a-InGaZnO4 at a low density of 5.53 g/cm³, Zn atom (bonded to 4 O; 3.45 Å from the defect) at interstitial H (charge -1; as H on metal; nearest metals In at 1.9 Å, In at 2.0 Å, Zn at 2.2 Å, Ga at 3.2 Å and Zn at 3.3 Å) by DFT (r2SCAN) (remark: not checked against measurements; a learned potential made the glass; usually not the lowest form at this charge; without the cell's charged background, about 0.2 eV higher per unit of positive charge; with the core hole its sign may differ) → initial-state Zn 1s core-level binding energy shift relative to the Zn average in the defect-free film 0.02 eV, initial-state zinc 1s core-electron binding energy minus that of the same atom without the defect -0.06 eV